Calculated properties

## osbornite (titanium nitride), r2SCAN-relaxed structure
PBEsol results
G/A (ballistic) across (001): 1.12 ×10¹⁵ S/m²
G/A (ballistic) across (110): 1.26 ×10¹⁵ S/m²
G/A (ballistic) across (111): 1.32 ×10¹⁵ S/m²

## bare Cu(111), reaction Hf(NEtMe)4 → Hf(NEtMe)3* + NEtMe* (Hf(NEtMe)4 = tetrakis(ethylmethylamido)hafnium) at a full inhibitor layer of ethanol (bound by EtOH → C2H5O* + ½ H2; 4.7 per nm²), less one molecule per cell,, 1.48 nm² cell, gas at 10 Pa
transition-state theory on r²SCAN+rVV10 results
remark: not checked against measurements; a product has no bond to the surface, and might desorb; from a constrained structure, not a true saddle; includes a rearrangement of the surface; the inhibitors move aside, over an unknown barrier; with estimated vibrations
log10 of the reverse rate constant in s⁻¹ at 250 °C: 2.0

## Si vacancy on the Si/Zr-terminated (001) surface of C49 ZrSi2, without surface reconstruction
PBEsol + transition-state theory with r²SCAN vibrations results
remark: the same calculation in r2SCAN missed its lab check on pure metals' adatoms; this ideal face wouldn't be stable in equilibrium
base-10 logarithm of the defect diffusion coefficient (cm²/s) parallel to [100] at 300 °C: -10.4
log10 of the mass-transfer surface diffusivity δ_s·D_s in cm^3/s along [100] at 100 °C, stoichiometric composition: -36.1
log10 of the mass-transfer surface diffusivity δ_s·D_s in cm^3/s along [100] at 300 °C, stoichiometric composition: -27.0
log10 of the mass-transfer surface diffusivity δ_s·D_s in cm^3/s along [100] at 400 °C, stoichiometric composition: -24.4

## an isolated pair of neutral Zn and Ba atoms, lowest electronic state found, head-on collision, by centre-of-mass energy
scalar-relativistic r²SCAN results
remark: not checked against measurements
distance of closest approach at 1000 eV: 0.651 angstrom
distance of closest approach at 3000 eV: 0.4631 angstrom

## diamond(111), with one H on each top C atom, band of the symmetric Mo-O stretch of O bonded to Mo (one mode per cell) at the reacting site after the step C-H* + MoO2Cl2 → C-MoO2Cl* + HCl, 0.9 nm² cell
rev-vdW-DF2 results
remark: not checked against measurements; the product may have lower forms
integrated IR absorption intensity per cell, polarised along the surface normal: 15 km/mol

## cesium–bismuth neutral-atom pair in isolation, pair potential normalized to the Coulomb repulsion of the bare nuclei, lowest electronic state obtained
scalar-relativistic r²SCAN results
remark: not checked against measurements; lacks spin-orbit coupling, which matters here
screening function Φ(R = 2 Å): 0.000318
screening function Φ(R = 2.2 Å): 0.000165
screening function Φ(R = 2.4 Å): 8.07e-05
screening function Φ(R = 2.6 Å): 3.78e-05
screening function Φ(R = 2.8 Å): -3.89e-06
screening function Φ(R = 3 Å): -2.94e-05

## gas-phase ion-pair formation e⁻ + SnCl3(dmae) → SnCl3⁻ + dmae⁺ (rearranged) + e⁻, dmae: 2-dimethylaminoethoxo
B2GP-PLYP-D3(BJ)//ωB97X-D3(BJ) results
remark: not checked against measurements
thermochemical threshold at 0 K: 4.48 eV

## amorphous TiO2 with 4.1 OH per nm², reaction O-H* + Ti(NMe2)4 → O-Ti(NMe2)3* + HNMe2 (Ti(NMe2)4 = tetrakis(dimethylamido)titanium) at a full inhibitor layer of aniline (bound by aniline + OH* → C6H6N* + H2O; 2.7 per nm²), 1.46 nm² cell
optB88-vdW//r²SCAN+rVV10 results
remark: not checked against measurements; one patch of a glass that a learned potential made; the top may be a constrained point on the way into the layer
transition-state energy relative to the separated reactants: -0.90 eV
barrier height measured from the adsorbed state: 0.63 eV

## alpha-quartz SiO2 (P3221), F on O's site next to interstitial F, charge 0, C1 symmetry
RPBE at r²SCAN's lattice results
d_min(F–Si) at the defect: 1.596 angstrom
defect bond length d_F-Si (2nd shortest): 1.607 angstrom

## cubic Ca3Ir4Si4 (#217), r2SCAN-relaxed structure
r²SCAN + Boltzmann transport with a constant mean free path results
remark: this method missed its lab check; the bands' parts of the mean Hall coefficient nearly cancel, so unequal scattering could change even its sign
apparent carrier concentration from the magnitude of the mean Hall coefficient at 295 K: 4.92 ×10²² cm⁻³
carrier Hall mobility normalised to a mean free path of 1 nm at 295 K: 0.380 cm2/V·s

## interstitial Mg in amorphous GeO2, charge state 0, ground-state site in each structural model, averaged over models
r2SCAN results
remark: a learned potential made the glass
Bader effective charge of Mg, positive for electron loss: 1.77 e
total spin moment M_tot: 0 μB

## gas-phase dissociative ionization e⁻ + Ir(OMe)2 → Ir(OMe) + OCH3⁺ (rearranged) + 2 e⁻
CCSD(T)//ωB97X-D3(BJ) results
remark: not checked against measurements; a ground state's spin is unsure
thermochemical threshold at 0 K: 10.88 eV